Calculated properties

* Ac4Ir2Se (R-3m): r2SCAN+rVV10 NN Ac–Ir separation 2.93 angstrom, NN Ac–Se separation 3.27 angstrom
* C12H12Cl4N2O4 (C2/c): r2SCAN+rVV10 NN C–H separation 1.09 angstrom, NN C–O separation 1.22 angstrom, first-neighbor distance r(C–C) 1.34 angstrom, NN C–N separation 1.35 angstrom, NN C–Cl separation 1.73 angstrom
* Cs2NiIrO6 (P-3m1): r2SCAN+U NN Ni–O separation 1.89 angstrom, NN Ir–O separation 1.93 angstrom, NN Cs–O separation 3.21 angstrom
* Pd2Cu (P63/mmc): r²SCAN NN Pd–Cu separation 2.49 angstrom, first-neighbor distance r(Pd–Pd) 2.60 angstrom